First-principles data

One impact of a neutral 25 eV Xe atom on fluorinated monoclinic HfO2(-111) with 18.3 × 10¹⁴ F atoms/cm² (perpendicular incidence, path 1.14 Å from F lying 1.0 Å above the top and 1.30 Å from Hf lying 0.5 Å below the top, slab temperature 0 K) was studied in r2SCAN molecular dynamics (remark: not checked against measurements; the total energy wasn't well conserved; one trajectory, not a mean), where its kinetic energy of the scattered Xe equals 4.04 eV and its retained energy fraction of reflected Xe equals 16.2 %.